PBE+D3(BJ) predicts that a two-dimensional (2D) nanosheet of 1T-TaS2 (1L nanosheet) has a mean nearest-neighbor separation of 2.472 angstrom, a thickness excluding van der Waals radii of 3.090 angstrom and a lattice parameter a of 3.343 angstrom.
r2SCAN+D3(BJ) gives Sn3PbO8 (space group Cmmm) a calculated Eg (direct) of 0.721 eV.
GLLB-SC gives the (001) face of TaAlO4 (space group P2/c) (7.3-Å-thick slab) a calculated Eg (direct) of 5.459 eV.
GGA-PBEsol gives ordered Li2CdSi0.5Ge0.5O4 (space group Pm) a CBM effective mass of 0.38 m_e.
r2SCAN meta-GGA predicts that the (010) face of TiHf2CN2 (space group Imm2) (9.0-Å-thick slab) has a calculated band gap of 0.00 eV.
PET-OMat-S (machine-learned potential) predicts that vanadium replacing titanium in TiTa3C4 (space group P4/mmm) (sublattice concentration 1/4) has a substitution energy of 1.31 eV.
PET-MAD-S 1.6 (machine-learned potential) gives the point defect V_W⁰ in AlWNbC (space group P-6m2) (pure-element reservoirs, 32-atom supercell) a formation energy of 1.53 eV.
SevenNet-l3i5+D3(BJ) (machine-learned potential) gives In3PAs2 (space group C2) (remark: without LO-TO splitting) a highest phonon wavenumber at q = 0 (without LO–TO splitting) of 315 cm^-1.